Calculated properties

r2SCAN run on hcp technetium, uniaxial strain ε = -1.2% along [1-100] finished: N(E) within ~0.2 eV of EF = 0.936 states/eV per atom, mean magnitude of the group velocity on the Fermi surface = 5.310 10⁵ m/s, E_strain = 2.244 meV/atom, uniaxial stress (tension positive) = -4.031 GPa
LDA (VWN) run on intermetallic Au3Cd2 in C2/m, #12 finished: N(E) within ~0.2 eV of EF = 0.270 states/eV per atom
revTPSS run on CoAl in Pm-3m, on the lattice of IrAl finished: N(E) within ~0.2 eV of EF = 0.540 states/eV per atom, mean magnitude of the group velocity on the Fermi surface = 3.027 10⁵ m/s, highest spin magnetic moment among all atomic sites = 0.183 μ_B
PBEsol run on vanadium tantalum carbide VTaC2 in I4_1/amd, #141, uniaxial strain ε = -2% along [100] finished: N(E) within ~0.2 eV of EF = 0.486 states/eV per atom, E_strain = 9.421 meV/atom, uniaxial stress (tension positive) = -15.40 GPa
PBE run on intermetallic Ag2AuSn in Fm-3m, #225 finished: N(E) within ~0.2 eV of EF = 0.277 states/eV per atom, mean magnitude of the group velocity on the Fermi surface = 11.10 10⁵ m/s
BLYP run on Co3Cu2 in P-3m1 finished: N(E) within ~0.2 eV of EF = 0.683 states/eV per atom, spin polarization ratio near the Fermi energy = -50.88 %, highest spin magnetic moment among all atomic sites = 1.545 μ_B
PBEsol run on face-centered cubic silver, pressurized to 9 GPa finished: N(E) within ~0.2 eV of EF = 0.251 states/eV per atom, mean magnitude of the group velocity on the Fermi surface = 14.52 10⁵ m/s, Tm = 1712 K; vs observed: Ag (ccp, Fm-3m) at ambient pressure: melting point = 960.8 °C
r2SCAN run on Hf3S2Se2Te2, 2D sheet, biaxial in-plane strain ε = -0.5% finished: N(E) within ~0.2 eV of EF = 0.120 states/eV per atom
r2SCAN+rVV10 run on TaNbCN in P3m1, #156, under biaxial strain of -1.2% in the (0001) plane finished: N(E) within ~0.2 eV of EF = 0.538 states/eV per atom
vdW-DF-cx run on CuZr in Cmcm, +3% uniaxial strain along [001], other dimensions held finished: N(E) within ~0.2 eV of EF = 0.991 states/eV per atom, mean magnitude of the group velocity on the Fermi surface = 2.297 10⁵ m/s
r2SCAN run on TaSiC2 in P3m1, #156 finished: N(E) within ~0.2 eV of EF = 0.454 states/eV per atom, mean magnitude of the group velocity on the Fermi surface = 3.403 10⁵ m/s
PBE run on Cu3CTe in Amm2 finished: N(E) within ~0.2 eV of EF = 0.522 states/eV per atom
r2SCAN+rVV10 run on Ti2WGe6 in C222, -1.5% biaxial strain in the (001) plane finished: N(E) within ~0.2 eV of EF = 0.295 states/eV per atom
PBE run on lead silicide PbSi3 in P3m1, #156 finished: N(E) within ~0.2 eV of EF = 0.177 states/eV per atom, mean magnitude of the group velocity on the Fermi surface = 3.778 10⁵ m/s
PBEsol run on intermetallic Zn5Sn in R32, #155, pressurized to 5 GPa finished: N(E) within ~0.2 eV of EF = 0.269 states/eV per atom
PBE run on trichromium silicide (Cr3Si) in Pm-3n, #223, under biaxial strain of -3.6% in the (111) plane finished: N(E) within ~0.2 eV of EF = 0.681 states/eV per atom, E_strain = 51.18 meV/atom, direction-averaged in-plane stress σip (positive for tension) = -20.09 GPa
PBE run on B2 CoFe in Pm-3m finished: N(E) within ~0.2 eV of EF = 0.719 states/eV per atom, spin polarization ratio near the Fermi energy = -61.61 %, highest spin magnetic moment among all atomic sites = 2.770 μ_B; vs observed: ordered moment = 2.9 μB (for Fe)
LDA run on Ir3PdGeSi3 in Pm, #6 finished: N(E) within ~0.2 eV of EF = 0.239 states/eV per atom
PBE run on NiAuSn8 in C222, +3% uniaxial strain along [001] finished: N(E) within ~0.2 eV of EF = 0.428 states/eV per atom, uniaxial stress (tension positive) = 2.395 GPa
PBE run on Ag2Ni3Sn2 in C2/m, -1.5% uniaxial strain along [010] finished: N(E) within ~0.2 eV of EF = 0.625 states/eV per atom, E_strain = 0.759 meV/atom, uniaxial stress (tension positive) = -0.983 GPa
r2SCAN run on iron cobalt nickel boride FeCo2NiB4 in Amm2, #38, uniaxial strain ε = +2.4% along [001] finished: N(E) within ~0.2 eV of EF = 0.410 states/eV per atom, spin polarization ratio near the Fermi energy = 7.93 %, highest spin magnetic moment among all atomic sites = 1.326 μ_B, E_strain = 5.528 meV/atom, uniaxial stress (tension positive) = 9.173 GPa
revPBE run on Sn3Al in P-6m2 (remark: doubtful) finished: N(E) within ~0.2 eV of EF = 0.524 states/eV per atom, mean magnitude of the group velocity on the Fermi surface = 10.63 10⁵ m/s
SCAN run on intermetallic TiTa in Pm-3m, #221 finished: N(E) within ~0.2 eV of EF = 1.895 states/eV per atom, mean magnitude of the group velocity on the Fermi surface = 3.948 10⁵ m/s
PBEsol run on zirconium chromium nitride ZrCrN2 in P-3m1, #164 (remark: not the ground state) finished: N(E) within ~0.2 eV of EF = 0.367 states/eV per atom, mean magnitude of the group velocity on the Fermi surface = 2.977 10⁵ m/s, spin polarization ratio near the Fermi energy = 46.06 %, highest spin magnetic moment among all atomic sites = 2.249 μ_B